{"compound": "ordered Ge₀.₅Si₀.₅O₂", "space_group": "P4̄2₁m", "system": "(001) face, 5.6 Å slab", "method": "PBEsol", "conduction band minimum below the vacuum level [eV]": 5.24}
{"compound": "tetragonal WO₃", "space_group": "P4/ncc", "system": "(100) face, 10.5 Å slab", "experiment": "WO3 (P21/c): electron affinity = 6.4 eV", "method": "r²SCAN", "conduction band minimum below the vacuum level [eV]": 7.24}
{"compound": "ordered Sc₀.₈Al₀.₂N", "space_group": "Immm", "system": "(010) face, 8.9 Å slab", "method": "HSEsol", "conduction band minimum below the vacuum level [eV]": 2.85}
{"compound": "In₂AlSb₃", "space_group": "I4̄m2", "system": "(100) face, 6.8 Å slab", "method": "PBEsol", "conduction band minimum below the vacuum level [eV]": 4.66}
{"compound": "β-Si₃N₄", "system": "(0001) face, 7.3 Å slab", "experiment": "Si3N4 (amorphous): electron affinity = 2.1 eV", "method": "PBE", "conduction band minimum below the vacuum level [eV]": 3.88}
{"compound": "YTaO₄", "space_group": "P2₁", "system": "(001) face, 15.9 Å slab", "method": "PBEsol", "conduction band minimum below the vacuum level [eV]": 1.03}
{"compound": "BiSc₂N₃", "space_group": "Immm", "system": "(010) face, 4.8 Å slab", "method": "HSE06", "conduction band minimum below the vacuum level [eV]": 1.42}
{"compound": "monoclinic Cu₂GeS₃", "system": "(010) face, 16.7 Å slab", "method": "PW91", "conduction band minimum below the vacuum level [eV]": 4.66}
{"compound": "Bi3SbSeTe5", "space_group": "Cm", "system": "(010) surface, 4.3 Å film", "method": "PBE+D3", "conduction band minimum below the vacuum level [eV]": 3.50}
{"compound": "layered α-LiAlO₂", "system": "(112̄0) face, 8.4 Å slab", "method": "PBEsol", "conduction band minimum below the vacuum level [eV]": 2.32}
{"compound": "Rb₂S₃", "space_group": "Cmc2₁", "system": "(100) face, 7.4 Å slab", "method": "PBE", "conduction band minimum below the vacuum level [eV]": 2.73}
{"compound": "wurtzite CdS", "space_group": "P6₃mc", "system": "(112̄0) face, 4.2 Å slab", "experiment": "CdS (P63mc): electron affinity = 4.5 eV", "method": "PBE0@PBE", "conduction band minimum below the vacuum level [eV]": 3.25}
{"compound": "rutile (TiO₂)", "system": "(001) face, 5.9 Å slab", "experiment": "TiO2 (rutile, P42/mnm): electron affinity = 3.9 eV (approximate)", "method": "PBE", "conduction band minimum below the vacuum level [eV]": 4.20}
{"compound": "ordered InP₀.₅As₀.₅", "space_group": "P2₁3", "system": "(001) face, 11.1 Å slab", "method": "PBE", "conduction band minimum below the vacuum level [eV]": 4.40}
{"compound": "Hf2ZrS3Se3", "system": "neutral Se vacancy (next to 1 Hf and 2 Zr) in a sheet, 27-atom cell", "method": "HSE06", "remark": "doubtful: the k-mesh, or the interpolation on it, may be too coarse", "conduction band minimum below the vacuum level [eV]": 4.66}
{"compound": "Hf2TiSnS8", "system": "sheet", "method": "PBE", "conduction band minimum below the vacuum level [eV]": 5.69}